Calculated properties

Q: What does DFT (PBEsol) give for LiAg₃H₄F₈ (R-3m, rhombohedral)?
A: The second-order elastic constant C44 is 3.56 GPa and the energy relative to the composition-weighted average of AgHF₂ and LiHF₂ in their R-3m forms is 14.61 meV atom⁻¹.

Q: What does PET-OMat-S (machine-learned potential) give for Zr₃CN (R-3, rhombohedral)?
A: The second-order elastic constant C44 is 97.10 GPa.

Task: estimate the PET-OMat-S (machine-learned potential) result for Cd₆S₅Te (P3m1, trigonal).
Answer: second-order elastic constant C44 14.38 GPa and Poisson's ratio (Voigt–Reuss–Hill average) 0.349

Task: estimate the PET-OMat-S (machine-learned potential) result for TiCrSb2 (P-3m1).
Answer: second-order elastic constant C44 82.78 GPa, Poisson's ratio (Voigt–Reuss–Hill average) 0.273, polycrystalline longitudinal sound velocity 4.445 km s⁻¹, shear sound speed (polycrystalline) 2.482 km s⁻¹ and Debye temperature from elastic wave velocities 296.9 K

Task: estimate the GFN1-xTB (tight binding) result for Ga₆PAs₅ (P3m1, trigonal).
Answer: second-order elastic constant C44 23.72 GPa, Poisson's ratio (Voigt–Reuss–Hill average) 0.282 and estimated Vickers hardness (empirical correlation) 4.523 GPa

Q: What does SevenNet-l3i5 (machine-learned potential) give for Co₂Cu (I4/mmm, tetragonal)?
A: The second-order elastic constant C44 is 113.9 GPa, the Poisson's ratio (Voigt–Reuss–Hill average) is 0.342, the polycrystalline longitudinal sound velocity is 5.657 km s⁻¹, the shear sound speed (polycrystalline) is 2.771 km s⁻¹ and the Debye temperature from elastic wave velocities is 411.6 K.

Task: estimate the SevenNet-0 (machine-learned potential) result for PtNiCuAl₂ (P3m1, trigonal).
Answer: second-order elastic constant C44 35.42 GPa

Task: estimate the PET-OMat-S (machine-learned potential) result for Mn₂Co₃Ni₃ (P-4m2, tetragonal).
Answer: second-order elastic constant C44 132.8 GPa

Task: estimate the MACE-MPA-0+D3(BJ) (machine-learned potential) result for ScGe₂NbO₈ (I-4m2, tetragonal).
Answer: second-order elastic constant C44 64.72 GPa, ω_max(Γ) of the simulation cell 880.4 1/cm, Poisson's ratio (Voigt–Reuss–Hill average) 0.340, polycrystalline longitudinal sound velocity 7.745 km s⁻¹, shear sound speed (polycrystalline) 3.817 km s⁻¹ and Debye temperature from elastic wave velocities 565.4 K

Q: What does SevenNet-0+D3(BJ) (machine-learned potential) give for Sc₄ZrTi₂O₁₂ (R-3, rhombohedral)?
A: The second-order elastic constant C44 is 106.4 GPa, the ω_max(Γ) of the simulation cell is 752.6 1/cm and the energy relative to the composition-weighted average of Sc₄Ti₃O₁₂ and Sc₄Zr₃O₁₂ in their R-3 forms is -5.217 meV atom⁻¹.

Task: estimate the PET-MAD-S 1.6 (machine-learned potential) result for ordered Sn₀.₃Si₀.₂Ge₀.₅ (R3m, rhombohedral).
Answer: second-order elastic constant C44 28.02 GPa, Poisson's ratio (Voigt–Reuss–Hill average) 0.269 and estimated Vickers hardness (empirical correlation) 4.687 GPa

Task: estimate the DFT (PBEsol) result for Ca₃Ag₃SbP₂ (P-62m, hexagonal).
Answer: second-order elastic constant C44 41.17 GPa, ω_max(Γ) of the simulation cell 259.2 1/cm, Poisson's ratio (Voigt–Reuss–Hill average) 0.257, polycrystalline longitudinal sound velocity 4.708 km s⁻¹, shear sound speed (polycrystalline) 2.691 km s⁻¹ and Debye temperature from elastic wave velocities 323.9 K

Task: estimate the PET-OMat-S (machine-learned potential) result for ordered Hf₀.₈₇₅Zr₀.₁₂₅C (P4/mmm, tetragonal).
Answer: second-order elastic constant C44 151.4 GPa and Poisson's ratio (Voigt–Reuss–Hill average) 0.211

Task: estimate the MACE-MPA-0 (machine-learned potential) result for ScInO₃ (R3c, rhombohedral).
Answer: second-order elastic constant C44 70.88 GPa, Poisson's ratio (Voigt–Reuss–Hill average) 0.308, polycrystalline longitudinal sound velocity 6.857 km s⁻¹, shear sound speed (polycrystalline) 3.614 km s⁻¹ and Debye temperature from elastic wave velocities 516.6 K

Q: What does rVV10 give for GeSe (R3m, rhombohedral)?
A: The second-order elastic constant C44 is 25.35 GPa, the Poisson's ratio (Voigt–Reuss–Hill average) is 0.253, the polycrystalline longitudinal sound velocity is 3.631 km s⁻¹, the shear sound speed (polycrystalline) is 2.087 km s⁻¹ and the Debye temperature from elastic wave velocities is 237.1 K.

Task: estimate the PET-OMat-S (machine-learned potential) result for Fe₃Co₂Ni (P4/mmm, tetragonal).
Answer: second-order elastic constant C44 105.5 GPa and Poisson's ratio (Voigt–Reuss–Hill average) 0.397

Q: What does PET-OMAD-S (machine-learned potential) give for In2GaP2Sb (P3m1)?
A: The second-order elastic constant C44 is 22.63 GPa, the Poisson's ratio (Voigt–Reuss–Hill average) is 0.315 and the estimated Vickers hardness (empirical correlation) is 3.622 GPa.

Task: estimate the PET-OMat-S (machine-learned potential) result for ordered Ge₁.₅Si₁.₅N₄ (R-3m, rhombohedral).
Answer: second-order elastic constant C44 176.8 GPa, Poisson's ratio (Voigt–Reuss–Hill average) 0.186, estimated Vickers hardness (empirical correlation) 30.14 GPa, polycrystalline longitudinal sound velocity 9.882 km s⁻¹, shear sound speed (polycrystalline) 6.138 km s⁻¹ and Debye temperature from elastic wave velocities 958.9 K

Task: estimate the DFT (PBE) result for ordered In₀.₅Al₀.₅N (R-3m, rhombohedral).
Answer: second-order elastic constant C44 110.7 GPa

Task: estimate the MACE-MPA-0 (machine-learned potential) result for MnFeNi₂ (I-4m2, tetragonal).
Answer: second-order elastic constant C44 115.5 GPa

Q: What does MACE-MPA-0 (machine-learned potential) give for alpha-ThSiO₄?
A: The second-order elastic constant C44 is 57.01 GPa, the Poisson's ratio (Voigt–Reuss–Hill average) is 0.328, the polycrystalline longitudinal sound velocity is 6.048 km s⁻¹, the shear sound speed (polycrystalline) is 3.061 km s⁻¹ and the Debye temperature from elastic wave velocities is 426.1 K.

Task: estimate the PET-OMAD-S (machine-learned potential) result for V3Ta2NbC6 (P-6).
Answer: second-order elastic constant C44 108.2 GPa, ω_max(Γ) of the simulation cell 758.9 1/cm and energy relative to the composition-weighted average of VTaC₂ and VNbC₂ in their P-6 forms 0.841 meV atom⁻¹

Task: estimate the SevenNet-0 (machine-learned potential) result for Sc3PO7 (R3m).
Answer: second-order elastic constant C44 45.64 GPa, ω_max(Γ) of the simulation cell 984.1 1/cm, Poisson's ratio (Voigt–Reuss–Hill average) 0.380, polycrystalline longitudinal sound velocity 6.886 km s⁻¹, shear sound speed (polycrystalline) 3.025 km s⁻¹ and Debye temperature from elastic wave velocities 427.1 K

Task: estimate the SevenNet-0 (machine-learned potential) result for Li₂TaNbO₆ (R-3, rhombohedral).
Answer: second-order elastic constant C44 93.69 GPa, Poisson's ratio (Voigt–Reuss–Hill average) 0.235, polycrystalline longitudinal sound velocity 6.361 km s⁻¹, shear sound speed (polycrystalline) 3.744 km s⁻¹ and Debye temperature from elastic wave velocities 555.4 K